AlCoIrZr (F-43m) was studied in DFT-LDA, where its density of states within about 0.2 eV of the Fermi energy equals 0.616 states/eV per atom, its mean magnitude of the group velocity on the Fermi surface equals 3.109 10⁵ m/s, its spin polarization near the Fermi level equals -4.25 % and its highest spin magnetic moment among all atomic sites equals 0.700 μB.
Within AM05, Ca2Ge2NiRu (P-4m2) is found to have a density of states within about 0.2 eV of the Fermi energy of 0.611 states/eV per atom.
TaV (P4/nmm) (with the lattice vectors of VW) was studied in r²SCAN, where its density of states within about 0.2 eV of the Fermi energy equals 1.355 states/eV per atom, its mean magnitude of the group velocity on the Fermi surface equals 4.415 10⁵ m/s, its ħω_p (directional average) equals 7.832 eV, its free-carrier plasma energy in the ab plane equals 7.821 eV, its ħω_p,c equals 7.854 eV and its ρ × λ (directional average) equals 4.285 10⁻¹⁶ Ω m².
CoSnZn2 (P63/mmc) was studied in GGA-PBEsol, where its density of states within about 0.2 eV of the Fermi energy equals 0.356 states/eV per atom, its GH equals 36.00 GPa, its Hill-averaged Young's modulus equals 97.71 GPa, its second-order elastic constant C11 equals 187.4 GPa, its second-order elastic constant C12 equals 147.3 GPa and its second-order elastic constant C13 equals 46.87 GPa.
K2HfNbO6 (Fm-3m) was studied in MS0, where its density of states within about 0.2 eV of the Fermi energy equals 0.513 states/eV per atom.
Within rev-vdW-DF2, CNNb4P2 (P-3m1) is found to have a density of states within about 0.2 eV of the Fermi energy of 0.449 states/eV per atom.
IrNiPt2Ta2Zn2 (C222) ((001) in-plane biaxial strain of -1.6%) was studied in SOGGA, where its density of states within about 0.2 eV of the Fermi energy equals 0.586 states/eV per atom, its strain energy per atom equals 10.64 meV/atom and its average in-plane stress (tensile positive) equals -7.394 GPa.
Within r²SCAN, Al2BaSi2 (P-3m1) is found to have a density of states within about 0.2 eV of the Fermi energy of 0.119 states/eV per atom.
CoFe2 (Fd-3m) was studied in r²SCAN, where its density of states within about 0.2 eV of the Fermi energy equals 0.629 states/eV per atom, its spin polarization near the Fermi level equals -58.96 % and its highest spin magnetic moment among all atomic sites equals 2.780 μB.
Within HSE, ZrNi2Cu (P4/mmm) is found to have a density of states within about 0.2 eV of the Fermi energy of 0.221 states/eV per atom and a mean magnitude of the group velocity on the Fermi surface of 7.462 10⁵ m/s.
Within AM05, BGa3N2P2 (P3m1) is found to have a density of states within about 0.2 eV of the Fermi energy of 0.057 states/eV per atom.
Mo5Ta (Cmmm) ((001) in-plane biaxial strain of +1%) was studied in r2SCAN+SOC, where its density of states within about 0.2 eV of the Fermi energy equals 0.478 states/eV per atom, its strain energy per atom equals 4.344 meV/atom and its average in-plane stress (tensile positive) equals 4.132 GPa.
Within GGA-PBEsol, CuInMg (P4/nmm) (remark: doubtful) is found to have a density of states within about 0.2 eV of the Fermi energy of 0.333 states/eV per atom.
Pt2ScSi2 (I4/mmm) was studied in r²SCAN, where its density of states within about 0.2 eV of the Fermi energy equals 0.574 states/eV per atom.
Within r²SCAN, Pt3Sc2Zr (Immm) is found to have a density of states within about 0.2 eV of the Fermi energy of 0.499 states/eV per atom.
Within r²SCAN, C5Ta2V2W (P3m1) is found to have a density of states within about 0.2 eV of the Fermi energy of 0.749 states/eV per atom.
Within GGA-PBEsol, L12 Ir3Nb is found to have a density of states within about 0.2 eV of the Fermi energy of 0.391 states/eV per atom, a mean magnitude of the group velocity on the Fermi surface of 6.101 10⁵ m/s, a ħω_p (directional average) of 5.548 eV and a ρ × λ (directional average) of 12.18 10⁻¹⁶ Ω m².
AuTi4Zn (P4/mmm) was studied in DFT-LDA, where its density of states within about 0.2 eV of the Fermi energy equals 0.734 states/eV per atom.
CuGe2Zr (P4/nmm) was studied in r2SCAN+rVV10, where its density of states within about 0.2 eV of the Fermi energy equals 0.391 states/eV per atom.
Within optB88-vdW, RhAl5 (P-62m) is found to have a density of states within about 0.2 eV of the Fermi energy of 0.551 states/eV per atom.
Al6CuGeLa2 (P4mm) was studied in HISS, where its density of states within about 0.2 eV of the Fermi energy equals 0.371 states/eV per atom.
Within r²SCAN, TaAgAl (I4mm) (on the lattice of TaPtAl) is found to have a density of states within about 0.2 eV of the Fermi energy of 0.429 states/eV per atom, a mean magnitude of the group velocity on the Fermi surface of 4.685 10⁵ m/s, a ħω_p (directional average) of 4.259 eV, a free-carrier plasma energy in the ab plane of 4.841 eV, a ħω_p,c of 2.748 eV and a ρ × λ (directional average) of 14.16 10⁻¹⁶ Ω m².
TiW3 (Ama2) (with the lattice vectors of W3Mo) was studied in TPSS (remark: doubtful), where its density of states within about 0.2 eV of the Fermi energy equals 0.909 states/eV per atom.
Within WC, CaCuF6 (R-3) ((0001) in-plane biaxial strain of +1.6%) (remark: doubtful: the average over energy may be far from the value at the Fermi level itself, and can even change the other way) is found to have a density of states within about 0.2 eV of the Fermi energy of 0.661 states/eV per atom.